Q: What does PBEsol give for the (010) face of silver antimony telluride (AgSbTe<sub>2</sub>) (C2/m) (film 8.6 angstroms in thickness)?
A: The ionization potential is 4.14 eV.